Computed values

Formula & Symmetry & Theory & Result \\
\hline
Cs(C2HO4)(C2H2O4)·2H2O & #2 & r2SCAN+rVV10 & me* 5.60 m_e \\
CdGa4Bi4S & R3m & r2SCAN+rVV10 & color coordinate L* 68; CIE 1976 a* coordinate 6; CIELAB yellow-blue coordinate b* 0.00; chroma in the CIE L*a*b* colour space 6 \\
CoRu4Al5 & P4/mmm & r2SCAN & 11 component of the elastic stiffness tensor in Voigt notation 321 GPa; 12 component of the elastic stiffness tensor in Voigt notation 145 GPa; 13 component of the elastic stiffness tensor in Voigt notation 149 GPa; 33 component of the elastic stiffness tensor in Voigt notation 341 GPa; 44 component of the elastic stiffness tensor in Voigt notation 134 GPa; 66 component of the elastic stiffness tensor in Voigt notation 139 GPa \\
C10H8N6 & #14 & HSE06 & calculated bandgap 3.85 eV \\